DFT results

| Formula | Space group | System | experimental value | Functional | Remark | Result |
|---|---|---|---|---|---|---|
| LaCe2Ir9 | R3m | - | - | PET-OMat-S (machine-learned potential) | - | mean atomic volume 18 Å3/atom |
| D024 Ni₃Ti | - | (0001) surface plane, 18.7 Å film | - | r²SCAN+rVV10 | doubtful: it includes the strain energy of another functional's geometry | surface energy 2.6 J m⁻² |
| orthorhombic BrGe₂N | Pmn2₁ | two-dimensional crystal, 2 layers | - | PBE0@PBE | - | ionization potential 6.1 eV |
| orthorhombic Bi₂BrClO₂ | Imma | - | - | r2SCAN meta-GGA | - | theoretical energy band gap 2.7 eV |
| rutile-type ZrO2 | P42/mnm | (001) surface, 6.5 Å film | ZrO2 (phase not stated): mean surface energy 0.6 J/m² | MACE-MPA-0 (machine-learned potential) | - | surface energy 1.2 J m⁻² |
| monoclinic GaIn₃Se₄ | Cm | two-dimensional crystal, 2 layers | - | HSE06@PBE | - | theoretical lowest direct band-gap energy E_dir 1.700 eV |
| orthorhombic Cd₂SeTe₂Zn | Imm2 | (010) surface plane, 6.5 Å film | - | DFT (PBEsol) | - | electron affinity (EA) 3.9 eV |
| tetragonal Al₂MnNi₃ | P4/mmm | Fe incorporated on the Ni sublattice (next to 8 Al), 1 in 12 | - | r2SCAN meta-GGA | - | lattice parameter a 2.894 Å; lattice constant c 8.571 Å; avg. dopant–NN distance (8 neighbors) 2.479 Å; volume change per atom 0.203 % |
| cubic GeMn₃ | Pm-3m | (111) surface plane, 6.2 Å film | - | DFT (PBEsol) | - | electron work function 4.7 eV |
| tetragonal lanthanum tantalate (LaTaO₄) | I-4m2 | (100) surface plane, 6.0 Å film | - | r2SCAN meta-GGA | - | electron affinity (EA) 3.1 eV |
| hexagonal S₄WZr | P-6m2 | neutral W self-interstitial, 24-atom cell, from the pure elements | - | PET-MAD-S 1.6 (machine-learned potential) | doubtful: it includes the strain energy of another functional's geometry | formation energy 0.9 eV |
| monoclinic In₂STe₂ | Cm | Cd incorporated on the In sublattice (next to 1 S and 3 Te), 1 in 12 | - | DFT-LDA | doubtful: it includes the strain energy of another functional's geometry | substitution energy 0.0 eV |
| trigonal SSe₃W₂ | P3m1 | neutral missing Se atom (site 3 of 3), 24-atom cell, from the pure elements | - | PBE+D3(BJ) | - | formation energy 3.0 eV |
| monoclinic Mo₂S₈TaW | Cm | two-dimensional crystal, 2 layers | - | DFT-LDA | - | average DOS within approximately ±0.2 eV of the Fermi level 0.286 states/eV per atom |
| Mg2SSe | P3m1 | (11-20) surface, 8.3 Å film | - | SevenNet-l3i5 (machine-learned potential) | - | surface energy 0.5 J m⁻² |
| orthorhombic NbO₄V | Imm2 | - | - | MACE-MPA-0 (machine-learned potential) | - | mean atomic volume 19 Å3/atom |